Computed values

slab of Si(001) with an otherwise unterminated 2×1 surface, band of the rock of SiH2 bonded to Ge and Si (mixed with the motion of the slab's own bonds; one mode per cell) at the reacting site before the step SiH2* → SiH* + H* (bridging neighbouring atoms of two dimers in one row (Si and Ge)), 2.4 nm² per periodic cell by r²SCAN+rVV10 (remark: not checked against measurements; this method's intensities are noisy on Si and Ge, and weak ones by twofold or more) → integrated IR absorption intensity per cell, polarised along the surface normal 0.7 km/mol